According to DFT (PBEsol), randomly placed F atoms on Mo sites in Mo (Im-3m) (12.0 per 100 lattice sites) (remark: the lattice partly rebuilt itself on relaxing) has a shortest distance from F to the nearest F of 2.18 Å, a shortest distance from F to the nearest Mo of 2.04 Å and a shortest distance from Mo to the nearest Mo of 2.46 Å.
According to DFT (PBEsol), randomly placed F atoms on Co sites in CoSi2 (Fm-3m) (5.8 per 100 lattice sites, or 17% of the Co sites) (remark: many defects may have changed form on relaxing; not fully relaxed) has a shortest distance from F to the nearest F of 3.81 Å, a shortest distance from F to the nearest Co of 2.78 Å, a shortest distance from F to the nearest Si of 1.67 Å, a shortest distance from Co to the nearest Co of 3.58 Å, a shortest distance from Co to the nearest Si of 2.17 Å and a shortest distance from Si to the nearest Si of 2.36 Å.
According to DFT (PBEsol), randomly placed interstitial F atoms in Al3Sc (Pm-3m) (2.9 per 100 lattice sites) (remark: the interstitials may not be on their most stable site) has a shortest distance from F to the nearest F of 3.97 Å, a shortest distance from F to the nearest Sc of 2.32 Å, a shortest distance from F to the nearest Al of 1.84 Å, a shortest distance from Sc to the nearest Sc of 4.01 Å, a shortest distance from Sc to the nearest Al of 2.73 Å and a shortest distance from Al to the nearest Al of 2.60 Å.